Computed values

At the r²SCAN level, Ba$_{2}$Mg$_{15}$In$_{2}$ (R$\bar{3}$m, no. 166) shows an unscreened Drude plasma energy of 2.98 eV, a smallest eigenvalue of the unscreened plasma frequency tensor of 2.77 eV, an energy of the lowest-lying plasmon of 10.17 eV, a plasmonic figure of merit −ε′/ε″ at 633 nm of 1.1, a solar absorptance α$_{s}$ (opaque) of 25 % and a light transmittance τ$_{v}$ of a 10 nm layer of 20 %.
At the r²SCAN level, LaPdAg (Pnma) shows an unscreened Drude plasma energy of 3.40 eV, a smallest eigenvalue of the unscreened plasma frequency tensor of 2.97 eV, an energy of the lowest-lying plasmon of 10.63 eV, a plasmonic figure of merit −ε′/ε″ at 633 nm of 0.02, a solar absorptance α$_{s}$ (opaque) of 45 % and a light transmittance τ$_{v}$ of a 10 nm layer of 34 %.
At the r²SCAN level, Cu2InSn2 (C2/c) shows an unscreened Drude plasma energy of 5.54 eV, a smallest eigenvalue of the unscreened plasma frequency tensor of 5.40 eV, an energy of the lowest-lying plasmon of 12.90 eV, a plasmonic figure of merit −ε′/ε″ at 633 nm of 1.1, a solar absorptance α$_{s}$ (opaque) of 20 % and a light transmittance τ$_{v}$ of a 10 nm layer of 14 %.
At the r²SCAN level, Pt$_{5}$GeAs (P4/mmm, no. 123) shows an unscreened Drude plasma energy of 3.71 eV, a smallest eigenvalue of the unscreened plasma frequency tensor of 3.26 eV, an energy of the lowest-lying plasmon of 15.05 eV, a solar absorptance α$_{s}$ (opaque) of 40 %, a light transmittance τ$_{v}$ of a 10 nm layer of 11 % and a hyperbolic bandwidth of 0.00 eV.
According to r²SCAN, SrMg$_{2}$Au (Cmcm, no. 63) has an unscreened Drude plasma energy of 4.31 eV, a smallest eigenvalue of the unscreened plasma frequency tensor of 3.70 eV, an energy of the lowest-lying plasmon of 8.71 eV, a plasmonic figure of merit −ε′/ε″ at 633 nm of 0.53, a solar absorptance α$_{s}$ (opaque) of 32 % and a light transmittance τ$_{v}$ of a 10 nm layer of 32 %.
At the r²SCAN level, NdNi2In (No. 51) shows an unscreened Drude plasma energy of 3.73 eV, a smallest eigenvalue of the unscreened plasma frequency tensor of 3.26 eV, an energy of the lowest-lying plasmon of 12.47 eV, a plasmonic figure of merit −ε′/ε″ at 633 nm of 0.12, a solar absorptance α$_{s}$ (opaque) of 39 % and a light transmittance τ$_{v}$ of a 10 nm layer of 24 %.
At the r²SCAN level, Ir$_{2}$SnSi (Pmmn, no. 59) shows an unscreened Drude plasma energy of 5.49 eV, a smallest eigenvalue of the unscreened plasma frequency tensor of 4.35 eV, an energy of the lowest-lying plasmon of 20.85 eV, a plasmonic figure of merit −ε′/ε″ at 633 nm of 0.07, a solar absorptance α$_{s}$ (opaque) of 45 % and a light transmittance τ$_{v}$ of a 10 nm layer of 30 %.
According to r²SCAN, Y$_{2}$PtAgGa$_{4}$ (Amm2, no. 38) has an unscreened Drude plasma energy of 3.41 eV, a smallest eigenvalue of the unscreened plasma frequency tensor of 2.82 eV, an energy of the lowest-lying plasmon of 14.04 eV, a plasmonic figure of merit −ε′/ε″ at 633 nm of 0.01, a solar absorptance α$_{s}$ (opaque) of 44 % and a light transmittance τ$_{v}$ of a 10 nm layer of 24 %.
At the r²SCAN level, Sr2Mg3Ga2 (C2/m) shows an unscreened Drude plasma energy of 4.09 eV, a smallest eigenvalue of the unscreened plasma frequency tensor of 2.99 eV, an energy of the lowest-lying plasmon of 10.77 eV, a plasmonic figure of merit −ε′/ε″ at 633 nm of 0.75, a solar absorptance α$_{s}$ (opaque) of 35 % and a light transmittance τ$_{v}$ of a 10 nm layer of 33 %.
According to r²SCAN, YAl$_{2}$Sn (P4/mmm, no. 123) has an unscreened Drude plasma energy of 7.21 eV, a smallest eigenvalue of the unscreened plasma frequency tensor of 6.99 eV, an energy of the lowest-lying plasmon of 14.49 eV, a plasmonic figure of merit −ε′/ε″ at 633 nm of 0.34, a solar absorptance α$_{s}$ (opaque) of 28 % and a light transmittance τ$_{v}$ of a 10 nm layer of 17 %.
According to r²SCAN, Pa$_{2}$H$_{5}$ (Ibam, no. 72) has an unscreened Drude plasma energy of 3.35 eV, a smallest eigenvalue of the unscreened plasma frequency tensor of 3.07 eV, an energy of the lowest-lying plasmon of 16.81 eV, a plasmonic figure of merit −ε′/ε″ at 633 nm of 0.53, a solar absorptance α$_{s}$ (opaque) of 43 % and a light transmittance τ$_{v}$ of a 10 nm layer of 44 %.
At the r²SCAN level, Hf$_{2}$Pd$_{2}$Ge (P4/mbm, no. 127) shows an unscreened Drude plasma energy of 4.11 eV, a smallest eigenvalue of the unscreened plasma frequency tensor of 2.68 eV, an energy of the lowest-lying plasmon of 9.48 eV, a solar absorptance α$_{s}$ (opaque) of 40 %, a light transmittance τ$_{v}$ of a 10 nm layer of 20 % and a hyperbolic bandwidth of 0.00 eV.
At the r²SCAN level, Y$_{6}$MgS$_{8}$ (Fm$\bar{3}$m, no. 225) shows an unscreened Drude plasma energy of 4.79 eV, an energy of the lowest-lying plasmon of 2.25 eV, a transparency bandwidth above the plasmon resonance of 0.00 eV, a plasmonic figure of merit −ε′/ε″ at 633 nm of 0.85, a solar absorptance α$_{s}$ (opaque) of 49 % and a light transmittance τ$_{v}$ of a 10 nm layer of 85 %.
According to r²SCAN, La$_{4}$Rh$_{2}$Pd (I$\bar{4}$2d, no. 122) has an unscreened Drude plasma energy of 1.58 eV, a smallest eigenvalue of the unscreened plasma frequency tensor of 1.53 eV, an energy of the lowest-lying plasmon of 10.63 eV, a solar absorptance α$_{s}$ (opaque) of 43 %, a light transmittance τ$_{v}$ of a 10 nm layer of 23 % and a hyperbolic bandwidth of 0.00 eV.
According to r²SCAN, Hf$_{4}$NSe$_{5}$ (C2/m, no. 12) has an unscreened Drude plasma energy of 2.32 eV, a smallest eigenvalue of the unscreened plasma frequency tensor of 0.95 eV, an energy of the lowest-lying plasmon of 20.21 eV, a solar absorptance α$_{s}$ (opaque) of 60 %, a light transmittance τ$_{v}$ of a 10 nm layer of 30 % and a hyperbolic bandwidth of 0.62 eV.
At the r²SCAN level, Sc3Zn2Al (Cmmm) shows an unscreened Drude plasma energy of 3.62 eV, a smallest eigenvalue of the unscreened plasma frequency tensor of 3.37 eV, an energy of the lowest-lying plasmon of 13.76 eV, a plasmonic figure of merit −ε′/ε″ at 633 nm of 0.01, a solar absorptance α$_{s}$ (opaque) of 47 % and a light transmittance τ$_{v}$ of a 10 nm layer of 24 %.
According to r2SCAN+rVV10, AgNb$_{2}$S$_{4}$ (P3m1, no. 156) has an unscreened Drude plasma energy of 2.38 eV, a smallest eigenvalue of the unscreened plasma frequency tensor of 0.40 eV, an energy of the lowest-lying plasmon of 0.84 eV, a transparency bandwidth above the plasmon resonance of 0.40 eV, a solar absorptance α$_{s}$ (opaque) of 66 % and a light transmittance τ$_{v}$ of a 10 nm layer of 49 %.
According to r²SCAN, RhGaGe (F$\bar{4}$3m, no. 216) has an unscreened Drude plasma energy of 7.42 eV, an energy of the lowest-lying plasmon of 15.24 eV, a plasmonic figure of merit −ε′/ε″ at 633 nm of 0.52, a solar absorptance α$_{s}$ (opaque) of 32 %, a light transmittance τ$_{v}$ of a 10 nm layer of 36 % and a mean imaginary part of the interband dielectric function from 800 to 2500 nm of 18.
At the r²SCAN level, FeRh$_{4}$Zn$_{2}$Si (P4/mmm, no. 123) shows an unscreened Drude plasma energy of 4.20 eV, a smallest eigenvalue of the unscreened plasma frequency tensor of 3.95 eV, an energy of the lowest-lying plasmon of 19.40 eV, a solar absorptance α$_{s}$ (opaque) of 45 %, a light transmittance τ$_{v}$ of a 10 nm layer of 19 % and a hyperbolic bandwidth of 0.00 eV.
According to r2SCAN+rVV10, LaAg$_{2}$Sb$_{2}$ (Cmcm, no. 63) has an unscreened Drude plasma energy of 4.18 eV, a smallest eigenvalue of the unscreened plasma frequency tensor of 2.15 eV, an energy of the lowest-lying plasmon of 12.47 eV, a solar absorptance α$_{s}$ (opaque) of 46 %, a light transmittance τ$_{v}$ of a 10 nm layer of 28 % and a hyperbolic bandwidth of 0.15 eV.
According to r²SCAN, Y5ZrIr6 (Cmmm) has an unscreened Drude plasma energy of 4.59 eV, a smallest eigenvalue of the unscreened plasma frequency tensor of 3.49 eV, an energy of the lowest-lying plasmon of 11.17 eV, a plasmonic figure of merit −ε′/ε″ at 633 nm of 0.60, a solar absorptance α$_{s}$ (opaque) of 39 % and a light transmittance τ$_{v}$ of a 10 nm layer of 43 %.
At the r²SCAN level, SrPdAl (Pnma) shows an unscreened Drude plasma energy of 3.68 eV, a smallest eigenvalue of the unscreened plasma frequency tensor of 2.69 eV, an energy of the lowest-lying plasmon of 11.75 eV, a plasmonic figure of merit −ε′/ε″ at 633 nm of 0.35, a solar absorptance α$_{s}$ (opaque) of 37 % and a light transmittance τ$_{v}$ of a 10 nm layer of 31 %.
According to r²SCAN, Sr$_{2}$Pd$_{2}$In (C2/c, no. 15) has an unscreened Drude plasma energy of 2.63 eV, a smallest eigenvalue of the unscreened plasma frequency tensor of 2.03 eV, an energy of the lowest-lying plasmon of 6.85 eV, a plasmonic figure of merit −ε′/ε″ at 633 nm of 0.55, a solar absorptance α$_{s}$ (opaque) of 39 % and a light transmittance τ$_{v}$ of a 10 nm layer of 40 %.
At the r²SCAN level, CaMgZnAl (F$\bar{4}$3m, no. 216) shows an unscreened Drude plasma energy of 6.00 eV, an energy of the lowest-lying plasmon of 12.33 eV, a plasmonic figure of merit −ε′/ε″ at 633 nm of 0.82, a solar absorptance α$_{s}$ (opaque) of 31 %, a light transmittance τ$_{v}$ of a 10 nm layer of 25 % and a mean imaginary part of the interband dielectric function from 800 to 2500 nm of 31.